{"formula": "fluorinated (110) surface of rutile SnO₂ bearing 9.3 F atoms per nm²", "case": "top Sn atom (originally bonded to 5 O and 1 F) carrying 3 OCH3 (the surface has 3 F fewer), periodic surface cell, 1.29 nm² in area", "xc": "r²SCAN+rVV10", "remark": "a state may be metastable; sensitive to the slab's thickness", "Bader atomic charge of Sn [e]": 2.48, "total net charge on the ligands (Bader) [e]": -1.72, "outward relaxation of the Sn atom [angstrom]": 1.42, "length of the shortest bond between Sn and a surface atom [angstrom]": 2.15, "number of bonds anchoring the tin atom to the surface that remain": 2}